Computed values

CrHf$_{6}$In$_{3}$Nb$_{2}$ in Cmmm by HSE06 => DOS within ~0.4 eV of E$_{F}$ 0.552 states/eV per atom
PbTi$_{5}$ in Cmmm by MACE-MPA-0 (machine-learned potential) => formation energy from the elements -0.04 eV atom⁻¹
Cd$_{3}$Hg$_{2}$S$_{6}$Zn in P3m1 by PET-OMAD-S (machine-learned potential) => G$_{VRH}$ 16.32 GPa, modulus of elasticity (Hill average) 44.93 GPa, elastic constant C$_{11}$ 80.25 GPa, elastic constant C$_{12}$ 50.39 GPa, elastic constant C$_{13}$ 45.76 GPa, elastic constant C$_{33}$ 102.1 GPa
HfNi$_{6}$Sc$_{3}$Zr$_{2}$ in C2/m, +1% biaxial strain in the (001) plane by HSE06 => volume per atom 16.1 Å^3/atom